Simulation summary

formula	symmetry	system	theory	remark	distance between Co and its nearest Si neighbour [Å]	radial force constant of the shortest Co–Si pair [eV/Å²]	d(Co–Si) for the 2nd closest Si atom [Å]	radial Co–Si force constant kr (2nd closest neighbouring Si atom) [eV/Å²]	d(Co–Si) for the 3rd–4th nearest Si atoms [Å]	radial force constant per pair for the 3rd to 4th shortest Co–Si distances [eV/Å²]
diamond cubic silicon	#227	Co substitutional (Co_Si), charge state -1	DFT-r2SCAN	rough, as its electronic state depends on the k-points; its structure depends on the supercell's size	2.19	9.6	2.21	9.1	2.21	7.6